GGA-PBEsol run on Ti6PtSn (Pm-3, No. 200), V_Sn^{0}, 32-site supercell, all Δμ = 0 relative to the elemental phases finished: defect formation enthalpy ΔHf = 4.2 eV
mBEEF run on KAuBr6 (P-1), neutral Br vacancy (3-fold site), 32-atom cell, from the pure elements (remark: doubtful: it includes the strain energy of another functional's geometry) finished: defect formation enthalpy ΔHf = 1.4 eV
r²SCAN run on Hf4NiAl (I422, No. 97), Hf_Ni^{0}, 24-site supercell, all Δμ = 0 relative to the elemental phases finished: defect formation enthalpy ΔHf = 1.8 eV
GGA-PBEsol run on tetragonal barium metatitanate, V_O^{0} (next to 1 Ti), 30-site supercell, all Δμ = 0 relative to the elemental phases (remark: doubtful: the cells may differ in a second way, such as a distortion that only some of them made, so their differences needn't come from the stated change) finished: defect formation enthalpy ΔHf = 5.2 eV
r²SCAN+rVV10 run on WMo3S2Te6 (Cm), neutral Mo-on-Te antisite (site 2 of 6), 24-atom cell, from the pure elements (remark: doubtful) finished: defect formation enthalpy ΔHf = 4.3 eV
r²SCAN run on CrPt6Ni (P4/mmm, No. 123), V_Pt^{0} (next to 4 Ni and 8 Pt), 32-site supercell, all Δμ = 0 relative to the elemental phases (remark: doubtful: the cells may be in different spin or electronic states, so their differences needn't come from the stated change) finished: defect formation enthalpy ΔHf = 1.6 eV
PET-OMat-S (machine-learned potential) run on Pt5TlAs (P4/mmm), neutral As vacancy, 28-atom cell, from the pure elements finished: defect formation enthalpy ΔHf = 2.5 eV
r²SCAN run on lead monoselenide (PbSe) (P-3m1, No. 164), V_Se^{0}, Pb-rich environment, 36 atoms per supercell (remark: doubtful: the cells may differ in a second way, such as a distortion that only some of them made, so their differences needn't come from the stated change) finished: defect formation enthalpy ΔHf = 0.8 eV
MACE-MPA-0+D3(BJ) (machine-learned potential) run on ordered CdS0.25Te0.75 (R3m, No. 160), V_Te^{0} (site 1 of 3), 32-site supercell, all Δμ = 0 relative to the elemental phases finished: defect formation enthalpy ΔHf = 2.3 eV
MACE-MPA-0 (machine-learned potential) run on Ba3SnS4 (Pmm2, No. 25), S_Sn^{0}, 32-site supercell, all Δμ = 0 relative to the elemental phases finished: defect formation enthalpy ΔHf = 0.7 eV
r²SCAN run on CsNiCl3-type cesium cadmium tribromide, V_Cd^{0}, 30-site supercell, all Δμ = 0 relative to the elemental phases finished: defect formation enthalpy ΔHf = 4.9 eV
GGA-PBEsol run on Pb2AuI7 (P-1, No. 2), V_Pb^{0}, 30-site supercell, all Δμ = 0 relative to the elemental phases finished: defect formation enthalpy ΔHf = 2.9 eV
r²SCAN+D3(BJ)-ATM run on Sr2Zn3O5 (Immm, No. 71), V_O^{0} (site 2 of 3), 50-site supercell, all Δμ = 0 relative to the elemental phases finished: defect formation enthalpy ΔHf = 4.6 eV
HSE run on BaTi4O6 (P4/mmm), neutral O vacancy (6-fold site), 33-atom cell, from the pure elements (remark: doubtful: it includes the strain energy of another functional's geometry) finished: defect formation enthalpy ΔHf = 5.6 eV
r²SCAN run on ordered Sn0.125Ge0.875Se0.875Te0.125 (Pmm2, No. 25), V_Se^{0} (site 1 of 5), 32-site supercell, all Δμ = 0 relative to the elemental phases (remark: doubtful: the cell's symmetry or starting geometry may have kept it from a lower structure) finished: defect formation enthalpy ΔHf = 2.9 eV
GGA-PBEsol run on Mg3Cd3S2Se4 (Cm, No. 8), S_Se^{0} (site 2 of 4), 36-site supercell, all Δμ = 0 relative to the elemental phases finished: defect formation enthalpy ΔHf = -0.3 eV